formula & system & method & result \\
\hline
layered hexagonal phase of GaN with an yttrium cation fraction of 8.33%, constrained to stay flat & in-plane cell vectors of the wurtzite phase's (0001) plane scaled by -2% biaxial strain, one special quasi-random Ga$_{44}$Y$_{4}$N$_{48}$ cell & r2SCAN+rVV10 & cell volume divided by the number of cation sites 24.28 Å3; ratio of lattice constants c/a 1.765; in-plane film stress, averaged over the two in-plane directions (tensile > 0) -17.9 GPa \\
cerium-doped ZrO$_{2}$ in the polar Pca2_1 phase, Ce on 6.25% of cation sites & (111)-oriented film at +3% biaxial strain, single Zr$_{30}$Ce$_{2}$O$_{64}$ special quasirandom structure & r2SCAN+rVV10 & cell volume divided by the number of cation sites 35.55 Å3; avg. polar displacement of anions vs. ideal fluorite lattice sites 0.228 Å; in-plane film stress, averaged over the two in-plane directions (tensile > 0) 8.0 GPa \\
wz-Al$_{0.67}$Sc$_{0.33}$N with a cation-site Ga concentration of 8.33% & stress-free, one Al$_{28}$Sc$_{16}$Ga$_{4}$N$_{48}$ SQS, most favourable unconstrained ferroelectric reversal path identified in a cell of 48 f.u. & r2SCAN+rVV10 & transition-state cell volume normalised by the number of cation sites 23.41 Å3; ratio of lattice constants c/a at the transition state 1.517; calculated bandgap (at the transition state) 3.25 eV \\
polar orthorhombic Hf$_{0.5}$Zr$_{0.5}$O$_{2}$ (space group 29) with cation-site Cd at 3.12% and compensating O vacancies on 1.56% of the O sublattice & zero stress, one Zr$_{16}$Hf$_{15}$CdO$_{63}$ special quasirandom structure (SQS) & r2SCAN+rVV10 & cell volume divided by the number of cation sites 33.63 Å3; avg. polar displacement of anions vs. ideal fluorite lattice sites 0.279 Å \\
polar orthorhombic (Pca21) ZrO2 with Y on 6.25% of the cation sites and compensating vacancies on 1.56% of the O sites & (001) film at 0% biaxial strain, one quasi-random Zr30Y2O63 cell, lowest unconstrained path found for polarization reversal in 32 formula units & r2SCAN+rVV10 & transition-state cell volume normalised by the number of cation sites 34.28 Å3; calculated bandgap (at the transition state) 4.14 eV \\
antipolar orthorhombic ZrO$_{2}$ (Pbca) with 6.25 cat.% Y, 3.12 cat.% Ce and charge-compensating oxygen vacancies (1.56% of O sites) & zero stress, one Zr$_{29}$Y$_{2}$CeO$_{63}$ special quasirandom structure (SQS) & r2SCAN+rVV10 & cell volume divided by the number of cation sites 34.32 Å3 \\
P42/nmc polymorph of ZrO$_{2}$ with an overall cation-site La occupancy of 6.25%, a compensating O-site vacancy fraction of 1.56% and the dopants ordered to fill contiguous cation planes one at a time, perpendicular to the polar polymorph's c axis & no applied stress or strain, modeled with a Zr$_{30}$La$_{2}$O$_{63}$ cell & r2SCAN+rVV10 & cell volume divided by the number of cation sites 34.13 Å3 \\
polar orthorhombic (Pca21) ZrO2 with Ge on 6.25% of the cation sites & (111) film at -1% biaxial strain, one quasi-random Zr30Ge2O64 cell, uniform polarization reversal with oxygen crossing the cation planes, through Pbcm & r2SCAN+rVV10 & transition-state cell volume normalised by the number of cation sites 32.70 Å3; calculated bandgap (at the transition state) 4.06 eV \\